First-principles data

formula  space group  case  theory  remark  result
2H-VSe2  P63/mmc  free-standing 2D crystal, 1 layer thick  r²SCAN+D3(BJ)-ATM  -  electron affinity 5.25 eV
Ir2Rh7  P-31m  (11-20) slab, slab thickness = 4.6 Å  HSE06 hybrid DFT  doubtful  density of states within about 0.2 eV of the Fermi level 0.895 states/eV per atom
Ca2PtNiN  P4/mmm  substitutional palladium on the platinum site, substituted fraction x = 1/6  DFT (PBEsol)  -  substitution energy 0.31 eV
CdHgZn2S4  I-4  neutral vacancy on the cadmium sublattice, 32-atom supercell  DFT-LDA  doubtful: the moment doesn't fit the electron count, so bands are partly filled on this k-mesh  net spin moment of the cell 0.918 μB; largest spin moment on one atom 0.181 μB
ScVF6  Fm-3m  neutral scandium-on-vanadium antisite defect, 32-atom supercell  TM  doubtful: the cells may be in different spin or electronic states, so their differences needn't come from the stated change  density of states within about 0.4 eV of the Fermi level 0.329 states/eV per atom
Ti5Ge3  P-31m  -  r²SCAN+D3(BJ)  -  density of states within about 0.4 eV of the Fermi level 0.676 states/eV per atom
BaSc2As2  I4/mmm  (100) slab, slab thickness = 6.6 Å  r2SCAN meta-GGA  -  work function 3.36 eV
BaPbF6  R-3  (11-20) slab, slab thickness = 3.7 Å  PBEsol+D3(BJ)  doubtful: it includes the strain energy of another functional's geometry  surface energy 0.44 J/m²
GaAl3P3Sb  P3m1  Zn substituting for Ga, 1 in 4  DFT (PBEsol)  doubtful: the moment doesn't fit the electron count, so bands are partly filled on this k-mesh  net spin moment of the cell 0.555 μB; largest spin moment on one atom 0.065 μB
FeRhCoGa  F-43m  (110) slab, slab thickness = 6.2 Å  optPBE-vdW  -  computed band gap 0.00 eV
laurionite-type HPbOI  -  (010) slab, slab thickness = 10.4 Å  r²SCAN+rVV10  -  ionization potential 5.64 eV
W2MoS5Te  P3m1  neutral S vacancy (site 3 of 5), 36-atom cell, from the pure elements  SCAN+rVV10  doubtful: it includes the strain energy of another functional's geometry  formation energy 3.70 eV